Relaxed structures from a DFT study of interstitial H near the interface of Al2O3 on Si(001)

They can include metastable forms and reference structures, such as a clean host or a free molecule. Learned potentials proposed many of the starting structures, and made any amorphous part.

A periodic cell (Al54H5O93Si104, net moment 1 μB), relaxed in r2SCAN:
256
Lattice="10.8885 0 0 0 10.8885 0 0.0498 0.3116 31.9149" pbc="T T T"
O 1.47 4.246 -0.002
O 4.044 7.077 0.084
Si 8.367 2.564 0.539
Si 0.248 5.285 0.513
Si 5.116 5.907 0.52
Si 6.008 10.417 0.485
Si 7.74 8.748 0.615
Si 10.696 0.418 0.671
Si 2.572 3.181 0.667
Si 3.052 8.242 0.687
Si 6.871 1.319 1.831
Si 1.395 6.949 1.786
Si 6.817 6.956 1.817
Si 1.44 1.535 1.928
Si 9.578 4.144 1.855
Si 9.498 9.672 1.863
Si 4.112 4.325 1.963
Si 4.318 9.659 1.982
Si 5.52 2.821 3.133
Si 8.216 5.569 3.138
Si 2.847 0.138 3.207
Si 0.042 8.294 3.152
Si 8.215 0.114 3.328
Si 0.018 2.833 3.3
Si 2.716 5.643 3.289
Si 5.552 8.245 3.349
Si 6.868 4.195 4.521
Si 9.569 6.934 4.537
Si 1.427 9.653 4.526
Si 4.163 1.515 4.574
Si 1.393 4.225 4.617
Si 9.579 1.476 4.659
Si 4.119 6.935 4.651
Si 6.892 9.616 4.68
Si 0.082 0.101 5.942
Si 2.778 2.851 5.94
Si 5.504 5.536 5.926
Si 0.032 5.587 5.944
Si 5.5 0.13 5.955
Si 8.206 2.865 5.954
Si 2.761 8.314 5.954
Si 8.256 8.257 5.987
Si 1.425 1.474 7.308
Si 6.862 1.484 7.319
Si 4.145 4.195 7.296
Si 9.575 4.218 7.312
Si 1.414 6.936 7.308
Si 6.861 6.895 7.31
Si 9.621 9.637 7.314
Si 4.13 9.658 7.314
Si 2.789 5.558 8.65
Si 2.774 0.115 8.677
Si 8.248 0.114 8.66
Si 0.047 2.836 8.663
Si 5.488 2.84 8.659
Si 8.224 5.559 8.683
Si 0.073 8.291 8.677
Si 5.497 8.278 8.658
Si 4.132 1.481 10.014
Si 1.421 4.199 10.012
Si 6.864 4.178 10.015
Si 4.15 6.902 10.029
Si 9.591 6.945 10.019
Si 1.42 9.64 10.049
Si 6.881 9.637 10.012
Si 9.584 1.474 10.056
Si 5.532 0.146 11.339
Si 2.763 2.818 11.376
Si 8.184 2.823 11.408
Si 5.548 5.546 11.379
Si 0.06 5.578 11.353
Si 2.773 8.252 11.381
Si 8.235 8.282 11.398
Si 0.063 10.995 11.422
Si 4.201 9.631 12.631
Si 4.187 4.145 12.682
Si 9.557 4.24 12.685
Si 1.421 1.473 12.789
Si 6.83 1.463 12.812
Si 1.402 6.899 12.763
Si 6.935 6.87 12.767
Si 9.566 9.652 12.789
Si 10.845 2.889 14.047
Si 2.844 5.488 13.997
Si 5.565 8.307 13.983
Si 2.867 10.922 14.031
Si 10.895 8.251 14.139
Si 5.46 2.837 14.182
Si 8.289 5.522 14.204
Si 8.203 11.014 14.185
Si 4.176 6.952 15.24
Si 1.43 4.174 15.338
Si 1.437 9.649 15.361
Si 4.038 1.469 15.524
Si 9.478 1.616 15.522
Si 6.884 9.552 15.486
Si 6.846 4.182 15.562
Si 9.608 6.916 15.65
H 5.883 10.34 16.261
Si 0.438 0.571 16.417
Si 2.101 2.276 16.559
Si 2.697 8.125 16.599
Si 0.528 5.802 16.715
Si 5.705 5.906 16.654
Si 7.999 8.085 16.991
Si 7.997 2.743 17.095
O 1.598 6.995 17.132
O 6.854 6.922 17.305
O 6.906 1.474 17.616
Si 5.197 1.607 17.588
H 0.124 0.28 17.845
H 4.912 5.363 17.772
O 3.601 8.689 17.793
O 2.184 2.339 18.234
O 0.425 5.05 18.163
O 8.544 8.784 18.336
O 8.408 3.368 18.506
O 5.052 0.712 18.97
Al 1.588 0.883 19.299
Al 0.973 3.671 19.263
O 1.527 10.055 19.282
Al 7.011 0.883 19.476
Al 3.718 8.299 19.46
O 8.774 0.613 19.64
O 0.31 2.074 19.695
O 2.419 4.681 19.658
Al 1.129 6.096 19.721
O 5.404 7.62 19.662
O 5.349 4.742 19.842
O 7.921 5.603 19.89
Al 8.655 9.61 19.906
O 2.24 7.501 20.014
Al 6.255 6.155 20.078
O 10.683 7.277 20.06
Al 7.742 3.78 20.186
O 6.894 10.129 20.226
O 6.661 2.342 20.363
Al 0.862 8.819 20.356
O 0.109 4.789 20.506
Al 4.32 0.296 20.565
O 2.757 1.084 20.632
Al 3.858 4.457 20.603
Al 9.831 1.579 20.673
Al 9.177 6.578 20.722
O 4.258 9.464 20.694
O 10.18 9.675 20.804
Al 5.987 8.77 20.954
O 8.124 8.1 21.073
O 9.13 3.128 21.24
O 4.108 3.044 21.647
O 6.154 6.61 21.828
O 5.279 0.76 21.965
O 3.438 5.552 22.029
O 10.601 0.942 22.107
Al 2.654 2.073 22.082
Al 5.864 2.54 22.09
O 6.957 4.072 22.085
O 1.382 9.255 22.131
O 1.452 3.36 22.221
Al 10.537 4.388 22.164
O 9.114 5.674 22.28
Al 10.627 10.039 22.528
O 6.21 9.172 22.721
Al 4.697 6.492 22.782
Al 8.207 8.441 22.863
Al 6.69 10.964 22.95
O 7.4 1.692 22.964
Al 8.355 3.145 23.019
Al 2.188 4.757 22.999
Al 7.254 5.586 23.112
O 0.733 5.691 23.056
O 9.999 8.335 23.195
O 3.993 7.975 23.291
O 8.35 10.212 23.257
O 2.074 1.101 23.411
Al 2.441 8.79 23.415
O 10.099 3.165 23.544
Al 0.293 1.709 23.696
O 5.302 2.751 23.978
O 5.49 5.582 24.03
Al 10.899 7.029 23.973
O 7.659 7.172 23.967
O 7.957 4.363 24.343
Al 4.992 9.217 24.27
O 10.703 10.835 24.297
O 2.966 4.091 24.41
O 5.786 10.845 24.545
O 1.472 7.891 24.603
O 3.244 9.889 24.599
Al 4.732 4.213 24.715
Al 9.087 10.473 24.861
Al 2.2 0.48 25.124
Al 5.104 1.446 25.102
O 10.255 6.179 25.376
O 1.008 2.021 25.462
Al 8.873 5.085 25.614
Al 7.381 7.686 25.65
O 3.475 1.616 25.734
O 5.697 8.311 25.652
O 8.535 9.046 25.732
Al 2.296 3.182 25.893
O 8.551 0.617 26.203
Al 1.963 8.411 26.255
O 1.48 10.203 26.432
O 4.46 4.346 26.491
O 1.844 4.943 26.521
O 7.715 6.117 26.459
O 5.887 2.041 26.58
O 9.871 4.243 26.833
O 3.453 7.448 26.773
Al 0.277 5.736 26.931
Al 3.375 5.71 27.084
Al 7.356 1.382 27.196
O 0.776 7.51 27.219
Al 5.179 8.122 27.426
Al 8.219 9.756 27.393
Al 4.708 2.865 27.679
O 7.23 8.299 27.715
Al 0.415 10.877 27.714
O 2.715 2.921 27.773
Al 9.678 2.984 28.005
O 9.946 9.731 27.957
O 7.967 2.659 28.188
Al 7.603 6.596 28.186
O 7.045 10.897 28.232
O 10.606 1.516 28.346
O 5.635 6.543 28.258
O 4.663 9.437 28.38
Al 10.623 8.138 28.513
O 9.421 6.893 28.554
O 0.519 5.221 28.696
O 4.416 1.355 28.772
O 3.302 5.292 28.87
O 1.792 10.937 28.918
Al 2.689 1.543 28.96
O 5.589 3.777 28.952
Al 1.902 4.196 28.958
Al 5.441 10.759 29.122
O 7.949 5.224 29.3
Al 4.995 5.4 29.418
Al 7.269 3.638 29.534
Al 9.803 5.406 29.627
O 9.909 3.515 29.695
O 1.634 2.671 29.93
O 0.56 8.568 29.911
Al 10.832 2.056 30.186
Al 1.407 9.935 30.365
O 5.698 10.921 30.837
O 0.392 0.408 31.023
O 5.545 5.54 31.027
H 8.206 8.688 31.142
O 7.53 3.147 31.15
O 10.292 6.016 31.169
H 3.452 2.879 31.506
O 2.647 9.609 31.471
O 9.779 1.96 31.872

A periodic cell (Al54H5O93Si104, charge -1), relaxed in r2SCAN:
256
Lattice="10.8885 0 0 0 10.8885 0 0.0498 0.3116 31.9149" pbc="T T T"
O 1.456 4.24 0.01
O 4.036 7.078 0.082
Si 8.362 2.565 0.537
Si 0.239 5.285 0.518
Si 5.108 5.908 0.519
Si 6.002 10.416 0.487
Si 7.733 8.747 0.617
Si 10.692 0.422 0.667
Si 2.563 3.178 0.673
Si 3.045 8.243 0.688
Si 6.866 1.32 1.83
Si 1.388 6.95 1.787
Si 6.808 6.955 1.819
Si 1.432 1.534 1.932
Si 9.568 4.144 1.858
Si 9.494 9.674 1.86
Si 4.106 4.324 1.962
Si 4.311 9.657 1.985
Si 5.513 2.82 3.135
Si 8.206 5.568 3.142
Si 2.839 0.136 3.21
Si 0.035 8.294 3.153
Si 8.209 0.113 3.328
Si 0.008 2.833 3.303
Si 2.71 5.642 3.291
Si 5.544 8.244 3.353
Si 6.859 4.193 4.525
Si 9.56 6.933 4.539
Si 1.419 9.652 4.53
Si 4.154 1.514 4.575
Si 1.386 4.225 4.619
Si 9.57 1.474 4.663
Si 4.111 6.934 4.655
Si 6.885 9.615 4.682
Si 0.074 0.099 5.946
Si 2.77 2.849 5.943
Si 5.494 5.533 5.931
Si 0.023 5.586 5.947
Si 5.491 0.129 5.957
Si 8.196 2.863 5.958
Si 2.752 8.312 5.958
Si 8.248 8.256 5.99
Si 1.417 1.472 7.313
Si 6.85 1.483 7.321
Si 4.135 4.193 7.301
Si 9.567 4.216 7.317
Si 1.404 6.934 7.312
Si 6.853 6.893 7.315
Si 9.612 9.636 7.318
Si 4.122 9.656 7.318
Si 2.768 0.114 8.682
Si 8.234 0.111 8.659
Si 0.037 2.833 8.668
Si 5.479 2.839 8.666
Si 2.777 5.555 8.654
Si 8.215 5.556 8.689
Si 0.065 8.29 8.682
Si 5.488 8.273 8.664
Si 4.125 1.479 10.023
Si 1.413 4.195 10.018
Si 6.855 4.178 10.025
Si 4.141 6.896 10.035
Si 9.583 6.943 10.026
Si 6.871 9.634 10.017
Si 9.564 1.471 10.055
Si 1.413 9.639 10.053
Si 5.527 0.143 11.349
Si 2.754 2.817 11.383
Si 8.17 2.817 11.417
Si 5.534 5.54 11.392
Si 0.05 5.573 11.359
Si 2.769 8.252 11.386
Si 8.226 8.279 11.405
Si 0.046 10.996 11.415
Si 4.183 9.638 12.64
Si 4.188 4.128 12.701
Si 9.541 4.24 12.693
Si 1.401 1.466 12.778
Si 6.811 1.468 12.83
Si 1.396 6.897 12.764
Si 6.921 6.872 12.777
Si 9.559 9.652 12.792
Si 10.84 2.889 14.046
Si 2.842 5.487 13.995
Si 5.563 8.323 13.992
Si 2.865 10.962 14.025
Si 10.889 8.247 14.142
Si 5.414 2.796 14.225
Si 8.259 5.505 14.215
Si 8.202 11.018 14.19
Si 4.182 6.947 15.238
Si 1.446 4.152 15.337
Si 1.445 9.651 15.337
Si 9.48 1.621 15.528
Si 6.897 9.555 15.502
Si 4.102 1.351 15.601
Si 6.819 4.162 15.587
Si 9.608 6.894 15.647
H 5.922 10.34 16.301
Si 0.455 0.575 16.396
Si 2.154 2.248 16.528
Si 2.699 8.125 16.581
Si 0.538 5.788 16.702
Si 5.707 5.909 16.67
Si 8.014 8.079 16.987
Si 7.995 2.737 17.112
O 1.595 6.996 17.114
O 6.855 6.934 17.318
O 6.932 1.486 17.624
Si 5.189 1.908 17.698
H 0.147 0.289 17.831
H 4.903 5.413 17.801
O 3.599 8.674 17.785
O 2.145 2.34 18.214
O 0.442 5.052 18.164
O 8.558 8.777 18.337
O 8.437 3.386 18.511
O 5.088 0.775 18.983
Al 0.999 3.648 19.23
Al 1.577 0.871 19.273
O 1.528 10.04 19.281
Al 6.995 0.882 19.432
Al 3.705 8.312 19.454
O 8.772 0.609 19.638
O 2.44 4.667 19.648
O 0.311 2.068 19.703
Al 1.14 6.077 19.715
O 5.388 7.622 19.691
O 5.389 4.742 19.871
O 7.935 5.61 19.896
Al 8.657 9.62 19.897
O 2.243 7.491 20.018
Al 6.272 6.17 20.084
O 10.694 7.26 20.066
Al 7.749 3.783 20.171
O 6.899 10.133 20.228
Al 0.862 8.805 20.349
O 6.699 2.333 20.381
Al 4.335 0.331 20.529
O 0.146 4.763 20.508
O 2.751 1.085 20.609
Al 3.88 4.443 20.584
Al 9.822 1.584 20.662
Al 9.18 6.589 20.723
O 4.249 9.494 20.674
O 10.183 9.665 20.802
Al 5.96 8.807 20.942
O 8.133 8.099 21.071
O 9.138 3.138 21.248
O 4.111 3.033 21.64
O 6.173 6.593 21.842
O 5.274 0.762 21.968
O 3.446 5.532 22.024
O 10.591 0.941 22.102
Al 2.662 2.049 22.068
Al 5.875 2.536 22.077
O 6.962 4.068 22.101
O 1.384 9.247 22.129
Al 10.529 4.377 22.151
O 1.447 3.319 22.264
O 9.127 5.681 22.284
Al 10.635 10.039 22.517
O 6.199 9.171 22.715
Al 4.702 6.482 22.77
Al 8.21 8.438 22.851
Al 6.685 10.963 22.942
O 7.401 1.688 22.985
Al 8.352 3.144 23.022
Al 2.192 4.739 22.989
Al 7.256 5.587 23.108
O 0.74 5.677 23.053
O 10.002 8.338 23.197
O 3.995 7.967 23.279
O 8.339 10.204 23.262
O 2.086 1.072 23.399
Al 2.441 8.777 23.407
O 10.092 3.166 23.552
Al 0.307 1.723 23.667
O 5.3 2.755 23.979
O 5.488 5.594 24.041
Al 10.898 7.018 23.954
O 7.668 7.175 23.966
Al 4.992 9.209 24.261
O 10.709 10.838 24.291
O 2.969 4.103 24.419
O 7.955 4.368 24.351
O 5.777 10.839 24.542
O 1.472 7.876 24.595
O 3.235 9.859 24.618
Al 4.737 4.217 24.711
Al 9.094 10.47 24.853
Al 2.194 0.471 25.112
Al 5.102 1.444 25.092
O 1.014 2.023 25.446
O 10.263 6.18 25.372
Al 8.878 5.09 25.61
Al 7.388 7.689 25.64
O 3.474 1.605 25.726
O 5.705 8.313 25.651
O 8.546 9.044 25.738
Al 2.304 3.173 25.88
O 8.553 0.608 26.206
Al 1.971 8.417 26.236
O 1.476 10.205 26.431
O 4.472 4.347 26.492
O 1.849 4.934 26.542
O 7.726 6.128 26.461
O 5.885 2.034 26.576
O 9.875 4.25 26.833
O 3.459 7.45 26.767
Al 0.283 5.744 26.925
Al 3.388 5.712 27.075
Al 7.356 1.382 27.19
O 0.784 7.517 27.213
Al 5.186 8.127 27.422
Al 8.224 9.762 27.39
Al 4.714 2.866 27.674
O 7.231 8.31 27.724
Al 0.417 10.883 27.71
O 2.726 2.915 27.762
Al 9.679 2.989 27.999
O 9.949 9.737 27.963
O 7.968 2.663 28.179
Al 7.608 6.607 28.185
O 7.049 10.904 28.236
O 10.608 1.523 28.341
O 5.639 6.547 28.256
O 4.665 9.44 28.378
Al 10.631 8.144 28.507
O 9.423 6.904 28.559
O 0.518 5.233 28.695
O 4.421 1.359 28.776
Al 1.904 4.201 28.919
O 3.309 5.293 28.862
O 1.794 10.943 28.917
Al 2.694 1.548 28.956
O 5.594 3.779 28.95
Al 5.444 10.761 29.121
O 7.951 5.23 29.297
Al 4.999 5.402 29.413
Al 7.275 3.643 29.528
Al 9.805 5.414 29.624
O 9.906 3.52 29.689
O 1.634 2.685 29.912
O 0.566 8.572 29.908
Al 10.836 2.067 30.181
Al 1.408 9.941 30.363
O 5.694 10.917 30.838
O 0.394 0.418 31.019
O 5.54 5.544 31.025
O 7.529 3.149 31.145
H 8.194 8.687 31.142
O 10.287 6.016 31.172
H 3.436 2.873 31.509
O 2.642 9.614 31.474
O 9.776 1.965 31.867

A periodic cell (Al54H5O93Si104, net moment 1 μB), relaxed in r2SCAN:
256
Lattice="10.8885 0 0 0 10.8885 0 0.0498 0.3116 31.9149" pbc="T T T"
O 1.437 4.24 0.023
O 4.017 7.087 0.093
Si 8.36 2.574 0.54
Si 0.228 5.295 0.52
Si 5.09 5.92 0.527
Si 5.988 10.432 0.488
Si 7.713 8.761 0.629
Si 10.68 0.433 0.674
Si 2.547 3.187 0.691
Si 3.032 8.252 0.705
Si 6.846 1.341 1.83
Si 1.365 6.966 1.795
Si 6.781 6.975 1.833
Si 1.408 1.549 1.947
Si 9.546 4.167 1.86
Si 9.469 9.694 1.871
Si 4.082 4.346 1.975
Si 4.293 9.68 1.991
Si 5.488 2.841 3.137
Si 8.179 5.588 3.147
Si 2.813 0.153 3.217
Si 0.007 8.313 3.158
Si 8.179 0.136 3.335
Si 10.868 2.854 3.309
Si 2.681 5.663 3.301
Si 5.516 8.269 3.364
Si 6.824 4.221 4.529
Si 9.525 6.96 4.544
Si 1.383 9.677 4.536
Si 4.118 1.544 4.574
Si 1.349 4.252 4.627
Si 9.532 1.504 4.669
Si 4.074 6.964 4.663
Si 6.849 9.648 4.694
Si 0.034 0.127 5.949
Si 2.733 2.876 5.947
Si 5.456 5.563 5.935
Si 5.445 0.166 5.959
Si 8.155 2.893 5.963
Si 10.871 5.616 5.952
Si 2.71 8.342 5.966
Si 8.21 8.284 5.996
Si 1.371 1.506 7.314
Si 6.795 1.526 7.324
Si 4.09 4.229 7.305
Si 9.518 4.254 7.321
Si 6.808 6.928 7.32
Si 1.353 6.971 7.319
Si 4.071 9.699 7.319
Si 9.565 9.671 7.324
Si 2.709 0.146 8.691
Si 8.171 0.147 8.653
Si 5.432 2.888 8.68
Si 10.875 2.869 8.664
Si 2.728 5.593 8.653
Si 8.167 5.594 8.7
Si 5.439 8.32 8.656
Si 10.897 8.324 8.694
Si 4.07 1.519 10.018
Si 9.489 1.517 10.035
Si 1.351 4.24 10.012
Si 6.797 4.239 10.049
Si 4.081 6.957 10.019
Si 9.521 6.985 10.045
Si 6.821 9.669 10.022
Si 1.341 9.681 10.069
Si 5.468 0.177 11.342
Si 10.817 0.144 11.405
Si 2.692 2.86 11.363
Si 8.123 2.864 11.42
Si 5.484 5.649 11.393
Si 10.881 5.615 11.369
Si 2.703 8.283 11.386
Si 8.162 8.321 11.434
Si 4.115 4.222 12.638
Si 4.131 9.663 12.63
Si 1.29 1.522 12.721
Si 9.478 4.294 12.709
Si 6.781 1.479 12.812
Si 1.331 6.94 12.78
Si 9.472 9.686 12.841
Si 6.85 6.966 12.85
Si 2.696 10.95 13.905
Si 10.786 2.939 14.046
Si 2.776 5.524 14.002
Si 5.418 2.922 14.083
Si 5.468 8.42 14.091
Si 8.21 5.564 14.247
Si 10.829 8.284 14.175
Si 8.101 0.151 14.265
Si 3.71 1.727 15.113
Si 4.105 6.973 15.263
Si 1.367 4.222 15.359
Si 1.397 9.687 15.37
Si 9.44 1.655 15.516
Si 6.764 4.166 15.567
Si 9.547 6.951 15.703
Si 6.75 9.648 15.695
Si 0.388 0.601 16.425
H 4.536 0.961 16.62
Si 2.032 2.316 16.551
Si 2.66 8.165 16.631
Si 5.638 5.9 16.653
Si 0.487 5.844 16.765
Si 7.914 2.688 17.076
Si 7.932 8.092 17.052
O 1.54 7.061 17.177
Si 5.694 0.256 17.291
O 6.82 6.879 17.307
O 6.978 1.32 17.599
H 4.822 5.389 17.773
O 3.612 8.729 17.805
H 0.09 0.286 17.851
O 2.247 2.318 18.208
O 0.46 5.048 18.204
O 8.44 8.771 18.43
O 8.274 3.341 18.485
O 5.312 0.239 18.917
Al 1.088 3.63 19.241
Al 1.663 0.851 19.28
O 1.543 10.027 19.279
Al 7.059 0.852 19.549
Al 3.79 8.259 19.463
O 8.817 0.588 19.642
O 2.537 4.654 19.59
O 5.508 7.655 19.574
O 0.384 2.049 19.673
Al 1.201 6.049 19.742
O 5.465 4.709 19.827
O 7.968 5.609 19.874
Al 6.309 6.173 19.999
O 2.3 7.465 19.998
Al 8.682 9.605 19.991
O 10.737 7.209 20.095
Al 7.654 3.776 20.168
O 6.602 2.298 20.366
Al 0.912 8.778 20.363
O 2.922 1.032 20.534
O 6.994 10.163 20.534
Al 4.44 11.031 20.532
Al 9.881 1.592 20.638
Al 3.948 4.424 20.571
O 0.302 4.685 20.569
Al 9.187 6.598 20.725
O 4.311 9.331 20.79
O 10.227 9.617 20.819
O 8.153 8.071 21.124
Al 6.073 8.646 21.055
O 9.11 3.118 21.17
O 4.164 3.036 21.639
O 6.125 6.664 21.76
O 5.242 0.722 21.991
O 10.674 0.924 22.047
O 3.453 5.501 21.994
Al 2.825 1.928 22.065
Al 5.878 2.497 22.105
O 6.969 4.062 22.067
O 1.435 9.212 22.123
Al 10.508 4.407 22.159
O 9.14 5.66 22.255
O 1.542 3.143 22.361
Al 10.691 10.028 22.529
Al 4.694 6.466 22.755
O 6.266 9.104 22.812
O 7.41 1.657 22.918
Al 8.275 8.427 22.92
Al 6.729 10.904 22.899
Al 8.371 3.107 22.979
Al 2.226 4.652 22.975
O 0.772 5.606 23.066
Al 7.28 5.56 23.116
O 10.06 8.297 23.201
O 4.023 7.942 23.308
O 8.417 10.205 23.252
O 2.208 0.921 23.352
Al 2.481 8.768 23.426
Al 0.453 1.782 23.544
O 10.111 3.149 23.464
O 5.34 2.732 23.976
O 5.54 5.559 23.973
Al 0.072 6.983 23.967
O 7.712 7.125 23.974
O 7.993 4.329 24.324
Al 5.036 9.177 24.301
O 10.787 10.829 24.256
O 3.039 4.119 24.42
O 5.81 10.823 24.528
O 1.513 7.846 24.594
Al 4.797 4.205 24.714
O 3.262 9.784 24.712
Al 9.171 10.485 24.848
Al 2.211 0.45 25.103
Al 5.131 1.417 25.094
O 1.083 2.052 25.323
O 10.289 6.156 25.369
Al 8.908 5.058 25.602
O 3.502 1.586 25.714
Al 7.436 7.668 25.659
O 5.749 8.272 25.665
O 8.582 9.045 25.704
Al 2.353 3.171 25.861
O 8.603 0.609 26.197
Al 2.034 8.432 26.222
O 1.484 10.218 26.438
O 4.52 4.345 26.488
O 1.88 4.922 26.532
O 7.749 6.085 26.453
O 5.92 2.027 26.567
O 9.909 4.221 26.819
O 3.503 7.435 26.771
Al 0.314 5.74 26.925
Al 3.414 5.701 27.069
Al 7.392 1.37 27.18
O 0.835 7.516 27.198
Al 5.217 8.102 27.427
Al 8.259 9.749 27.37
O 2.755 2.9 27.745
Al 4.751 2.857 27.673
O 7.29 8.283 27.694
Al 0.439 10.861 27.734
Al 9.706 2.974 27.996
O 9.972 9.717 27.957
O 7.995 2.648 28.177
Al 7.644 6.581 28.178
O 7.08 10.885 28.216
O 10.643 1.514 28.335
O 5.686 6.538 28.271
O 4.708 9.423 28.377
O 9.472 6.87 28.519
Al 10.668 8.125 28.492
O 0.552 5.217 28.689
O 4.451 1.348 28.762
Al 2.724 1.535 28.948
Al 1.937 4.186 28.904
O 3.341 5.278 28.851
O 1.818 10.933 28.934
O 5.623 3.772 28.952
Al 5.476 10.752 29.114
O 7.984 5.22 29.3
Al 5.027 5.394 29.419
Al 7.304 3.632 29.523
Al 9.838 5.4 29.615
O 9.932 3.51 29.685
O 1.668 2.677 29.905
O 0.578 8.57 29.903
Al 10.866 2.066 30.182
Al 1.408 9.94 30.376
O 5.704 10.922 30.833
O 0.391 0.421 31.027
O 5.534 5.549 31.04
O 7.534 3.147 31.143
O 10.292 6.023 31.162
H 8.177 8.695 31.157
H 3.428 2.874 31.538
O 2.635 9.627 31.495
O 9.777 1.979 31.876
